Relaxed structures from a DFT study of interstitial Ag at the perfect screw dislocation in CdTe (F-43m)

They can include metastable forms and reference structures, such as a clean host or a free molecule. Learned potentials proposed many of the starting structures, and made any amorphous part.

The defect in the dipole's cell (AgCd288Te288), relaxed in r2SCAN:
577
Lattice="24.4714 -22.6404 2.3182 23.7863 22.6404 -2.3204 0 0 18.5481" pbc="T T T"
Cd 16.937 11.721 -0.851
Cd 33.022 11.868 -0.907
Cd 30.332 8.076 -0.766
Te 16.94 14.558 -0.812
Te 22.31 10.81 -0.675
Te 30.349 10.909 -0.721
Te 27.669 7.102 -0.64
Cd 22.298 7.972 -0.645
Cd 24.977 11.78 -0.631
Cd 19.609 15.504 -0.574
Te 24.977 14.614 -0.508
Cd 27.643 15.589 -0.544
Te 19.554 18.333 -0.298
Te 27.595 18.419 -0.279
Cd 22.216 19.312 -0.214
Te 2.292 -0.474 0.194
Cd 45.169 0.415 0.276
Cd 4.947 0.512 0.258
Cd 30.56 -3.266 0.372
Te 42.5 -0.571 0.369
Cd 14.464 -3.305 0.484
Te 10.316 -0.436 0.49
Te 4.899 3.337 0.538
Te 36.028 -4.143 0.649
Cd 7.564 4.289 0.745
Cd 39.798 4.21 0.798
Te 7.563 7.123 0.805
Cd 36.038 -6.999 0.927
Te 39.731 7.044 0.969
Te 37.029 3.463 1.124
Cd 10.248 8.022 1.084
Cd 12.916 11.804 1.137
Te 12.946 3.246 1.294
Te 15.606 7.018 1.345
Cd 34.331 8.11 1.301
Cd 11.92 -6.956 1.397
Cd 12.934 0.41 1.404
Te 34.355 10.936 1.406
Cd 15.628 4.177 1.54
Cd 18.286 7.939 1.547
Te 18.295 10.775 1.466
Te 9.245 -7.936 1.597
Te 31.671 7.151 1.555
Cd 20.963 11.735 1.64
Cd 28.995 11.834 1.612
Te 11.938 -4.123 1.716
Cd 38.577 -3.315 1.736
Cd 36.628 0.807 1.686
Te 20.99 3.247 1.749
Cd 31.647 4.325 1.659
Te 23.652 7.054 1.681
Cd 26.317 8.026 1.681
Te 26.327 10.862 1.686
Te 20.966 14.57 1.734
Te 29 3.337 1.815
Cd 23.653 4.219 1.825
Te 28.996 14.669 1.762
Cd 23.631 15.54 1.819
Te 18.358 -0.565 1.867
Cd 6.47 -3.232 1.95
Te 34.199 -0.487 1.954
Cd 21.016 0.415 2.005
Te 26.364 -0.483 2.128
Cd 29.002 0.515 2.115
Te 23.587 18.369 2.072
Cd 26.246 19.354 2.063
Te 23.883 -4.27 2.511
Cd 18.532 -3.348 2.532
Cd 0.939 0.467 2.528
Cd 26.542 -3.295 2.555
Te 46.537 -0.519 2.559
Te 6.306 -0.442 2.55
Te 31.923 -4.204 2.734
Cd 41.096 0.382 2.724
Cd 24.006 -18.42 2.819
Cd 23.947 -7.097 2.791
Te 15.878 -4.294 2.81
Cd 8.95 0.536 2.812
Te 21.335 -19.395 2.885
Te 26.662 -11.783 2.95
Te 21.283 -8.061 2.858
Te 29.321 -7.989 2.873
Cd 34.585 -3.255 2.887
Te 23.991 -15.586 2.955
Cd 26.662 -14.62 2.969
Cd 21.298 -10.893 2.978
Cd 29.334 -10.827 3.036
Cd 31.996 -7.047 3.022
Cd 18.632 -14.669 3.079
Te 18.623 -11.837 3.142
Cd 15.925 -7.112 3.104
Te 38.453 -0.673 3.097
Te 41.09 3.213 3.08
Te 8.923 3.358 3.073
Te 34.711 -11.775 3.255
Te 37.385 -7.991 3.279
Cd 38.4 8.027 3.32
Te 11.59 7.055 3.426
Cd 13.257 -10.797 3.502
Cd 35.655 4.359 3.515
Te 14.257 10.826 3.479
Cd 11.597 4.213 3.578
Te 35.696 7.168 3.591
Cd 14.268 7.984 3.64
Te 13.255 -7.961 3.674
Cd 40.054 -7.118 3.802
Te 14.316 -0.655 3.849
Cd 16.944 11.707 3.767
Cd 33.016 11.88 3.751
Te 16.961 14.541 3.777
Cd 7.883 -7.014 3.942
Te 16.96 3.206 3.887
Te 19.63 7.007 3.882
Cd 30.325 8.084 3.887
Te 30.344 10.917 3.924
Te 40.016 -4.283 4.032
Te 33.02 3.371 3.951
Cd 19.628 4.169 4.048
Te 27.663 7.107 4.004
Cd 22.297 7.975 3.992
Te 22.306 10.813 3.965
Cd 24.974 11.783 4.008
Cd 16.959 0.359 4.139
Cd 27.658 4.275 4.133
Te 24.971 14.619 4.135
Cd 19.621 15.503 4.051
Cd 27.638 15.593 4.097
Te 7.826 -4.178 4.238
Cd 10.474 -3.174 4.16
Te 25.001 3.294 4.16
Cd 42.683 -3.351 4.349
Cd 32.95 0.551 4.299
Te 19.598 18.331 4.309
Te 22.375 -0.517 4.358
Cd 25.028 0.466 4.431
Te 27.588 18.422 4.368
Cd 22.255 19.31 4.408
Te 30.335 -0.46 4.452
Cd 22.537 -3.326 4.813
Te 2.323 -0.473 4.806
Te 19.881 -4.3 4.867
Te 27.9 -4.233 4.899
Cd 45.164 0.422 4.897
Cd 4.973 0.516 4.885
Cd 30.559 -3.257 5.02
Te 42.5 -0.564 4.984
Te 25.356 -19.346 5.126
Te 25.297 -8.027 5.121
Cd 14.464 -3.304 5.122
Te 10.312 -0.436 5.131
Cd 19.984 -18.459 5.223
Cd 28.023 -18.374 5.179
Cd 19.94 -7.122 5.174
Cd 27.963 -7.064 5.174
Te 4.905 3.339 5.173
Te 28.014 -15.539 5.289
Cd 22.641 -14.662 5.279
Te 22.64 -11.826 5.294
Cd 25.31 -10.862 5.262
Te 36.064 -4.163 5.26
Te 19.966 -15.624 5.383
Cd 30.686 -14.585 5.429
Te 30.69 -11.747 5.368
Te 17.273 -8.062 5.415
Te 33.369 -7.971 5.362
Cd 39.745 4.2 5.429
Cd 7.57 4.289 5.381
Te 7.564 7.123 5.441
Cd 17.281 -10.892 5.472
Cd 33.371 -10.816 5.551
Cd 36.045 -7.011 5.561
Cd 37.055 0.424 5.577
Te 39.73 7.035 5.608
Te 37.059 3.263 5.706
Cd 10.25 8.017 5.721
Te 14.596 -11.779 5.792
Cd 12.915 11.788 5.773
Te 12.946 3.246 5.931
Cd 34.343 8.09 5.942
Cd 11.921 -6.954 6.037
Cd 12.93 0.41 6.041
Te 15.605 7.019 5.984
Te 34.359 10.918 6.046
Te 18.286 10.784 6.105
Te 9.243 -7.926 6.242
Cd 15.627 4.179 6.178
Te 31.677 7.142 6.191
Cd 18.283 7.948 6.184
Cd 31.666 4.312 6.277
Te 23.646 7.057 6.321
Cd 26.311 8.031 6.323
Te 26.322 10.866 6.326
Cd 20.956 11.74 6.278
Cd 28.989 11.838 6.255
Te 11.938 -4.121 6.355
Cd 38.622 -3.279 6.353
Te 20.986 3.249 6.387
Te 20.953 14.576 6.377
Te 28.991 14.672 6.403
Te 18.353 -0.565 6.506
Te 34.444 -0.437 6.528
Te 29.012 3.337 6.453
Cd 23.648 4.223 6.465
Cd 23.619 15.546 6.461
Cd 6.464 -3.231 6.592
Cd 21.009 0.417 6.647
Te 23.571 18.376 6.728
Cd 26.233 19.359 6.709
Te 26.384 -0.478 6.771
Cd 29.028 0.513 6.762
Te 46.608 -0.514 7.137
Cd 0.999 0.481 7.142
Te 23.888 -4.267 7.15
Cd 18.53 -3.349 7.171
Cd 26.548 -3.292 7.196
Te 6.298 -0.441 7.195
Cd 41.103 0.357 7.349
Cd 23.949 -7.094 7.429
Te 15.876 -4.297 7.448
Te 31.951 -4.197 7.362
Cd 34.599 -3.199 7.448
Te 21.336 -19.39 7.521
Cd 24.006 -18.418 7.456
Te 21.284 -8.061 7.495
Te 29.33 -7.983 7.508
Cd 8.944 0.534 7.454
Te 23.992 -15.583 7.591
Cd 26.663 -14.616 7.605
Te 26.665 -11.779 7.586
Cd 21.296 -10.893 7.615
Cd 18.628 -14.676 7.717
Cd 29.337 -10.82 7.671
Cd 15.925 -7.115 7.742
Cd 32.007 -7.041 7.654
Te 38.476 -0.681 7.69
Te 41.09 3.202 7.701
Te 8.923 3.357 7.711
Te 18.622 -11.842 7.779
Te 34.709 -11.782 7.891
Te 37.39 -8.011 7.912
Cd 38.392 8.014 7.952
Cd 13.256 -10.801 8.141
Cd 35.703 4.244 8.063
Te 11.589 7.054 8.065
Te 14.253 10.826 8.122
Cd 11.597 4.211 8.217
Te 35.713 7.079 8.198
Te 13.255 -7.965 8.312
Cd 14.267 7.985 8.28
Cd 40.082 -7.209 8.409
Cd 16.941 11.705 8.417
Cd 33.019 11.869 8.388
Te 16.944 14.54 8.444
Te 14.312 -0.656 8.486
Te 16.956 3.206 8.525
Te 19.625 7.011 8.52
Cd 30.328 8.078 8.519
Cd 7.879 -7.011 8.587
Te 40.122 -4.384 8.559
Te 33.044 3.352 8.568
Te 27.664 7.108 8.64
Cd 22.291 7.979 8.631
Te 22.3 10.817 8.603
Te 30.345 10.912 8.559
Cd 24.967 11.787 8.647
Cd 19.624 4.173 8.685
Cd 19.607 15.498 8.698
Cd 27.632 15.595 8.737
Cd 10.472 -3.174 8.798
Cd 16.954 0.359 8.777
Cd 33.069 0.528 8.847
Te 25.003 3.295 8.795
Cd 27.661 4.276 8.763
Te 24.965 14.622 8.774
Te 7.823 -4.175 8.88
Cd 42.746 -3.371 8.968
Te 22.38 -0.515 8.995
Te 19.568 18.328 8.982
Te 27.582 18.425 9.008
Te 30.425 -0.453 9.066
Cd 25.033 0.467 9.065
Cd 22.225 19.316 9.061
Cd 22.538 -3.324 9.45
Te 19.881 -4.301 9.504
Te 27.922 -4.224 9.534
Te 42.684 -0.563 9.498
Te 2.305 -0.469 9.461
Cd 4.959 0.514 9.531
Cd 45.319 0.455 9.481
Cd 30.586 -3.252 9.648
Te 25.369 -19.337 9.76
Cd 28.033 -18.365 9.813
Te 25.304 -8.021 9.756
Cd 19.94 -7.123 9.81
Cd 27.972 -7.056 9.808
Cd 14.461 -3.306 9.758
Te 10.308 -0.437 9.771
Te 4.904 3.339 9.811
Cd 19.977 -18.463 9.859
Te 28.019 -15.533 9.924
Cd 22.641 -14.658 9.915
Te 22.643 -11.822 9.93
Cd 25.314 -10.856 9.898
Te 36.091 -4.176 9.857
Te 19.969 -15.624 10.02
Te 30.691 -11.745 10.003
Te 33.369 -7.974 9.996
Cd 39.776 4.198 10.047
Cd 7.569 4.289 10.019
Cd 30.691 -14.582 10.065
Cd 17.277 -10.897 10.108
Te 17.273 -8.066 10.051
Cd 36.968 0.483 10.113
Te 7.564 7.123 10.078
Cd 33.373 -10.818 10.187
Cd 36.043 -7.011 10.182
Te 39.734 7.033 10.243
Te 14.594 -11.791 10.428
Te 37.073 3.288 10.353
Cd 10.249 8.017 10.359
Cd 12.91 11.798 10.412
Cd 34.369 8.047 10.54
Te 12.944 3.245 10.57
Te 15.604 7.019 10.624
Cd 11.919 -6.958 10.673
Cd 12.927 0.409 10.68
Te 34.365 10.884 10.67
Cd 38.744 -3.494 10.844
Cd 15.626 4.178 10.817
Te 31.689 7.131 10.817
Cd 18.282 7.946 10.826
Te 18.285 10.783 10.752
Te 9.244 -7.936 10.88
Cd 31.673 4.302 10.88
Cd 20.954 11.739 10.92
Cd 28.988 11.836 10.888
Te 11.936 -4.125 10.991
Te 20.984 3.25 11.022
Te 23.645 7.058 10.956
Cd 26.309 8.031 10.957
Te 26.321 10.866 10.96
Te 20.949 14.576 11.02
Te 28.991 14.67 11.037
Te 18.351 -0.566 11.142
Te 29.02 3.331 11.078
Cd 23.646 4.225 11.098
Cd 23.614 15.547 11.101
Cd 6.458 -3.229 11.232
Te 34.468 -0.453 11.171
Cd 21.006 0.418 11.279
Cd 26.224 19.357 11.35
Te 26.409 -0.475 11.393
Cd 29.062 0.504 11.357
Te 23.561 18.376 11.37
Te 38.845 -0.795 11.729
Te 23.896 -4.264 11.784
Cd 18.529 -3.35 11.806
Cd 26.556 -3.289 11.826
Te 46.567 -0.511 11.823
Te 6.293 -0.44 11.837
Cd 41.408 0.414 11.837
Cd 0.967 0.473 11.805
Te 31.979 -4.191 11.994
Cd 24.024 -18.399 12.091
Te 21.288 -8.058 12.131
Te 29.335 -7.977 12.144
Cd 23.953 -7.092 12.064
Te 15.875 -4.299 12.083
Cd 34.646 -3.223 12.055
Cd 8.94 0.535 12.094
Te 21.356 -19.371 12.153
Te 24.002 -15.568 12.227
Cd 26.674 -14.607 12.241
Te 26.669 -11.771 12.223
Cd 21.298 -10.891 12.251
Cd 29.342 -10.814 12.308
Cd 32.012 -7.035 12.286
Te 41.111 3.212 12.333
Te 8.921 3.358 12.35
Cd 18.629 -14.672 12.35
Te 18.624 -11.838 12.415
Cd 15.923 -7.118 12.377
Te 34.707 -11.781 12.53
Te 37.375 -8 12.554
Cd 38.394 8.013 12.581
Cd 35.67 4.237 12.684
Te 11.588 7.055 12.703
Cd 13.253 -10.809 12.774
Te 35.714 7.076 12.834
Te 14.251 10.83 12.76
Te 13.254 -7.972 12.947
Cd 11.595 4.212 12.855
Cd 14.265 7.988 12.918
Cd 33.023 11.863 13.002
Cd 40.065 -7.206 13.083
Te 14.313 -0.657 13.123
Cd 30.333 8.072 13.141
Cd 16.939 11.706 13.063
Te 16.941 14.542 13.103
Cd 7.878 -7.011 13.22
Te 16.958 3.205 13.162
Te 33.024 3.366 13.207
Te 19.626 7.009 13.159
Te 22.303 10.814 13.241
Te 30.349 10.906 13.188
Te 40.037 -4.377 13.284
Cd 19.625 4.171 13.323
Te 27.668 7.103 13.269
Cd 22.293 7.976 13.269
Cd 24.97 11.785 13.284
Cd 19.604 15.504 13.341
Cd 10.471 -3.174 13.434
Cd 16.955 0.358 13.414
Cd 33.054 0.553 13.439
Te 25.004 3.294 13.424
Cd 27.662 4.272 13.384
Te 24.967 14.62 13.409
Cd 27.634 15.592 13.372
Te 7.822 -4.176 13.514
Cd 42.675 -3.381 13.625
Te 22.381 -0.517 13.622
Te 19.545 18.334 13.623
Te 27.584 18.422 13.643
Te 30.421 -0.456 13.69
Cd 25.036 0.465 13.68
Cd 22.209 19.311 13.703
Te 19.882 -4.301 14.139
Cd 22.539 -3.326 14.082
Te 2.297 -0.472 14.11
Te 27.925 -4.223 14.167
Te 42.549 -0.571 14.231
Cd 45.218 0.421 14.173
Cd 4.951 0.514 14.173
Cd 30.59 -3.256 14.27
Ag 38.668 -0.847 14.348
Te 25.365 -19.34 14.397
Te 25.306 -8.018 14.393
Cd 19.939 -7.123 14.446
Cd 27.973 -7.055 14.444
Cd 14.463 -3.307 14.394
Te 10.309 -0.437 14.408
Te 4.901 3.338 14.45
Cd 19.996 -18.442 14.495
Cd 28.03 -18.369 14.451
Cd 25.317 -10.853 14.536
Te 36.037 -4.153 14.543
Te 28.018 -15.535 14.563
Cd 22.652 -14.651 14.552
Te 22.647 -11.816 14.568
Te 30.69 -11.745 14.641
Te 33.361 -7.97 14.637
Te 19.977 -15.61 14.655
Cd 30.69 -14.582 14.703
Cd 17.276 -10.897 14.744
Te 17.272 -8.066 14.688
Cd 39.814 4.205 14.706
Cd 7.566 4.29 14.657
Te 7.564 7.124 14.716
Cd 33.371 -10.815 14.826
Cd 36.032 -7.004 14.827
Te 39.738 7.04 14.877
Cd 10.248 8.021 14.997
Cd 12.909 11.805 15.05
Te 14.593 -11.793 15.065
Te 37.04 3.465 15.073
Te 12.945 3.245 15.207
Cd 34.355 8.072 15.157
Cd 11.92 -6.96 15.306
Cd 12.928 0.409 15.317
Te 15.604 7.019 15.26
Te 34.36 10.905 15.299
Te 18.287 10.783 15.393
Te 9.246 -7.941 15.507
Cd 15.626 4.178 15.453
Cd 31.653 4.312 15.533
Te 31.684 7.139 15.452
Cd 18.283 7.946 15.465
Cd 28.995 11.831 15.519
Te 11.938 -4.126 15.625
Cd 38.637 -3.505 15.625
Te 23.651 7.054 15.591
Cd 26.316 8.025 15.59
Te 26.328 10.861 15.594
Cd 20.957 11.738 15.556
Te 20.989 3.246 15.657
Te 29.007 3.331 15.711
Cd 23.652 4.219 15.733
Te 20.953 14.574 15.655
Te 28.997 14.666 15.669
Cd 23.62 15.544 15.737
Te 18.356 -0.566 15.776
Cd 36.658 0.84 15.772
Cd 6.459 -3.23 15.867
Te 34.235 -0.475 15.895
Cd 21.014 0.415 15.913
Te 26.387 -0.481 16.02
Cd 29.034 0.505 15.968
Te 23.563 18.373 16.001
Cd 26.225 19.355 15.983
Te 23.892 -4.266 16.418
Cd 18.531 -3.35 16.442
Cd 0.942 0.467 16.446
Cd 26.552 -3.294 16.458
Te 46.538 -0.519 16.48
Te 6.293 -0.442 16.474
Te 31.941 -4.199 16.641
Cd 41.196 0.378 16.599
Cd 24.014 -18.415 16.727
Cd 23.951 -7.093 16.7
Te 15.877 -4.297 16.72
Cd 8.939 0.536 16.729
Te 21.343 -19.39 16.791
Te 21.286 -8.058 16.768
Te 29.325 -7.985 16.784
Cd 34.606 -3.248 16.779
Te 23.996 -15.582 16.865
Cd 26.667 -14.616 16.879
Te 26.665 -11.779 16.86
Cd 21.299 -10.889 16.888
Cd 29.337 -10.823 16.946
Cd 31.999 -7.043 16.931
Cd 18.636 -14.665 16.988
Cd 15.924 -7.115 17.013
Te 38.581 -0.765 17.005
Te 41.104 3.203 16.989
Te 8.921 3.358 16.986
Te 18.624 -11.834 17.053
Te 34.707 -11.776 17.168
Te 37.372 -7.989 17.193
Cd 38.406 8.028 17.221
Te 11.589 7.056 17.339
Cd 13.254 -10.803 17.409
Cd 35.603 4.397 17.397
Te 14.254 10.832 17.393
Cd 11.595 4.213 17.491
Te 35.69 7.197 17.497
Te 13.254 -7.967 17.583
Cd 14.266 7.989 17.553
Cd 40.055 -7.173 17.727
Cd 7.885 -7.016 17.85
Te 14.317 -0.656 17.759
Te 16.961 3.204 17.797
Te 19.632 7.003 17.792
Te 32.994 3.39 17.865
Te 40.007 -4.339 17.98
Cd 16.961 0.357 18.049
Cd 19.63 4.165 17.958
Cd 27.662 4.269 18.03
Te 7.83 -4.179 18.145
Cd 10.477 -3.174 18.068
Te 25.004 3.292 18.064
Cd 32.887 0.582 18.16
Cd 42.668 -3.363 18.27
Te 22.382 -0.517 18.261
Te 30.299 -0.469 18.349
Cd 25.038 0.463 18.32
Cd 22.539 -3.325 18.719
Te 19.882 -4.299 18.776
Te 27.899 -4.235 18.808
Te 25.357 -19.346 19.037
Te 25.296 -8.028 19.031
Cd 19.997 -18.456 19.131
Cd 28.023 -18.373 19.089
Cd 19.941 -7.121 19.084
Cd 27.962 -7.066 19.085
Te 28.015 -15.539 19.2
Cd 22.644 -14.66 19.19
Te 22.641 -11.825 19.205
Cd 25.312 -10.862 19.173
Te 19.969 -15.622 19.293
Cd 30.687 -14.584 19.341
Te 30.69 -11.746 19.279
Te 17.274 -8.059 19.325
Te 33.364 -7.966 19.276
Cd 17.281 -10.888 19.382
Cd 33.371 -10.812 19.464
Te 14.597 -11.778 19.701
